Task: estimate the r2SCAN+U result for O3ScTi [No. 148].
Answer: net spin moment 0.00 μB/atom

Q: What does r²SCAN give for Sr2RhZrO6 [C2/m]?
A: The net spin moment is 0.10 μB/atom.

Q: What does r²SCAN give for IrLaO6Sr2 [No. 148]?
A: The net spin moment is 0.20 μB/atom.

Task: estimate the r²SCAN result for InLa2O2 [No. 139].
Answer: net spin moment 0.00 μB/atom

Q: What does r²SCAN give for La3GaCrS7 [P63]?
A: The net spin moment is 0.00 μB/atom.

Q: What does r2SCAN+U give for MnO9Sr3Ta2 [No. 164]?
A: The net spin moment is 0.00 μB/atom.

Task: estimate the r²SCAN result for AlCr3S8Zn2 [No. 166].
Answer: net spin moment 0.00 μB/atom

Task: estimate the r2SCAN+U result for MgNiO2 [No. 123].
Answer: net spin moment 0.00 μB/atom

Task: estimate the r²SCAN result for FGdO4S [No. 62].
Answer: net spin moment 0.00 μB/atom

Task: estimate the r²SCAN result for pyrochlore Lu2O7Ru2.
Answer: net spin moment 0.00 μB/atom

Task: estimate the r²SCAN result for CuZrTiO5 [P212121].
Answer: net spin moment 0.00 μB/atom

Task: estimate the r²SCAN result for IrO5Sr2 [No. 62].
Answer: net spin moment 0.00 μB/atom

Q: What does r²SCAN give for K3GdSi2O7 [P63/mcm]?
A: The net spin moment is 0.54 μB/atom.

Q: What does r²SCAN give for CrSTe [No. 216]?
A: The net spin moment is 0.00 μB/atom.

Q: What does r2SCAN+U give for BCr3O6 [No. 62]?
A: The net spin moment is 0.00 μB/atom.

Q: What does r²SCAN give for CaO6RuSrY [No. 7]?
A: The net spin moment is 0.00 μB/atom.

Task: estimate the r2SCAN+U result for SrMn2V2O8 [I41cd].
Answer: net spin moment 0.00 μB/atom

Task: estimate the r²SCAN result for AlF6LiPd [No. 163].
Answer: net spin moment 0.00 μB/atom

Task: estimate the r²SCAN result for CuGdOSe [No. 129].
Answer: net spin moment 0.00 μB/atom

Task: estimate the r2SCAN+U result for O9V3Zr [No. 9].
Answer: net spin moment 0.08 μB/atom

Task: estimate the r²SCAN result for CoTe [P63/mmc].
Answer: net spin moment 0.00 μB/atom

Task: estimate the r²SCAN result for Y2C [Fd-3m].
Answer: net spin moment 0.16 μB/atom

Task: estimate the r2SCAN+U result for BaO16V8 [No. 2].
Answer: net spin moment 0.40 μB/atom

Q: What does r2SCAN+U give for AgAuNiO4 [No. 74]?
A: The net spin moment is 0.24 μB/atom.